Compound	Space group	Method	Result
TlFeF<sub>3</sub>	Cmmm	r2SCAN+U	magnetic moment 0.0 μ_B/atom
AgZnGa<sub>5</sub>	C2/c	r²SCAN	reflectance at a wavelength of 450 nm 85 %; reflectance at a wavelength of 550 nm 85 %; reflectance at a wavelength of 633 nm 84 %; reflectance at a wavelength of 650 nm 84 %